{"formula": "dissociative attachment of an electron to the isolated 1:1 pyridine adduct of NbCl5 to give the NbCl5⁻ anion and free pyridine", "case": "py: pyridine", "xc": "B2GP-PLYP-D3(BJ)//ωB97X-D3(BJ)", "remark": "not checked against measurements", "0 K thermochemical threshold energy [eV]": -1.81}
{"formula": "gas-phase dissociative ionization e⁻ + Y(iPr)Cl2 → Y(iPr)Cl⁺ + Cl + 2 e⁻", "xc": "r2SCAN-D4//ωB97X-D3(BJ)", "remark": "not checked against measurements", "0 K thermochemical threshold energy [eV]": 10.94}
{"formula": "gas-phase dissociative ionization e⁻ + CrCp(NH2) → Cr(NH2)⁺ + Cp + 2 e⁻", "xc": "B2GP-PLYP-D3(BJ)//ωB97X-D3(BJ)", "remark": "not checked against measurements; spin-contaminated", "0 K thermochemical threshold energy [eV]": 10.48}
{"formula": "the gas-phase ion-pair formation e⁻ + MgCp(OtBu) → MgCp⁺ + OtBu⁻ + e⁻", "xc": "r2SCAN-D4//ωB97X-D3(BJ)", "remark": "not checked against measurements", "0 K thermochemical threshold energy [eV]": 8.83}